DFT results

CaAgAs (space group I4/mmm), on the lattice of CaLiAs; OFR2; average DOS within approximately ±0.2 eV of the Fermi level 0.435 states/eV per atom